{"formula": "CHCHCCHO/Ru(101̄5)", "xc": "optB88-vdW//rev-vdW-DF2", "remark": "the same calculation in rev-vdW-DF2 missed its lab check", "energy of formation from CH₄(g), H₂O(g) and H₂(g) [eV]": 3.20}